{"formula": "SbBN2", "sg": "R3m", "case": "-2.4% biaxial strain in the (0001) plane, other dimensions held", "xc": "PBEsol", "nearest-neighbor distance averaged over all atoms [angstrom]": 1.715, "shortest B nearest-neighbour distance [angstrom]": 1.536, "longest B bond length in the first coordination shell [angstrom]": 1.673}
{"formula": "molybdenum ditelluride", "case": "2D sheet, +2.4% uniaxial strain along the shortest lattice vector", "xc": "PBEsol", "nearest-neighbor distance averaged over all atoms [angstrom]": 2.695, "thickness between the outermost atoms [angstrom]": 3.580, "shortest Mo nearest-neighbour distance [angstrom]": 2.695, "longest Mo bond length in the first coordination shell [angstrom]": 2.712, "in-plane transverse strain [%]": -0.542}
{"formula": "ZnCl2", "sg": "Pna21", "case": "-2.4% uniaxial strain along [010], other dimensions held", "xc": "PBEsol", "nearest-neighbor distance averaged over all atoms [angstrom]": 2.263, "shortest Zn nearest-neighbour distance [angstrom]": 2.262, "longest Zn bond length in the first coordination shell [angstrom]": 2.270}
{"formula": "β-gallium(II) sulfide", "case": "keeping the GaSe lattice", "xc": "PBE+D3(BJ)", "nearest-neighbor distance averaged over all atoms [angstrom]": 2.409, "mean distance d_avg of the 3 nearest atoms from the S site [angstrom]": 2.409}
{"formula": "TaSn3Se8", "sg": "P2/m", "case": "+1% biaxial strain in the (010) plane, other dimensions held", "xc": "r²SCAN+D3(BJ)", "nearest-neighbor distance averaged over all atoms [angstrom]": 2.653, "shortest Sn nearest-neighbour distance [angstrom]": 2.689, "longest Sn bond length in the first coordination shell [angstrom]": 2.789}
{"formula": "rhombohedral In₃AlO₆", "sg": "R3, no. 146", "case": "shear strain of +3.6% between the [11̄00] and [0001] directions", "xc": "PBE", "nearest-neighbor distance averaged over all atoms [angstrom]": 2.011, "shortest In nearest-neighbour distance [angstrom]": 2.116, "longest In bond length in the first coordination shell [angstrom]": 2.367}
{"formula": "hexagonal manganese(II) selenide", "sg": "P6₃/mmc, no. 194", "case": "keeping the NiSe lattice", "xc": "PBEsol", "nearest-neighbor distance averaged over all atoms [angstrom]": 2.463, "mean distance d_avg of the 8 nearest atoms from the Mn site [angstrom]": 2.485}
{"formula": "hexagonal WPBr", "sg": "P6̄m2, no. 187", "case": "keeping the WAsBr lattice", "xc": "PBE+D3(BJ)", "nearest-neighbor distance averaged over all atoms [angstrom]": 2.577, "mean distance d_avg of the 3 nearest atoms from the P site [angstrom]": 2.487}
{"formula": "orthorhombic Ag₂CuSn", "sg": "Pmm2, no. 25", "case": "shear strain of +1.5% between the [001] and [100] directions", "xc": "PBEsol", "nearest-neighbor distance averaged over all atoms [angstrom]": 2.811, "shortest Cu nearest-neighbour distance [angstrom]": 2.796, "longest Cu bond length in the first coordination shell [angstrom]": 2.953}
{"formula": "hexagonal BaSrZr₂Se₆", "sg": "P6̄m2, no. 187", "case": "keeping the BaSrZr₂S₆ lattice", "xc": "PBE", "nearest-neighbor distance averaged over all atoms [angstrom]": 2.800, "mean distance d_avg of the 2 nearest atoms from the Se site [angstrom]": 2.645}
{"formula": "Ga2CS", "sg": "P3m1", "xc": "PBE", "remark": "doubtful", "nearest-neighbor distance averaged over all atoms [angstrom]": 2.108, "avg. 1NN shell distance (Ga site) [angstrom]": 2.053}
{"formula": "monoclinic Ta₂NbSbO₁₀", "sg": "Pm, no. 6", "case": "+2% [100] uniaxial strain, lateral dimensions fixed", "xc": "PBE", "nearest-neighbor distance averaged over all atoms [angstrom]": 1.912, "shortest Ta nearest-neighbour distance [angstrom]": 1.848, "longest Ta bond length in the first coordination shell [angstrom]": 2.251}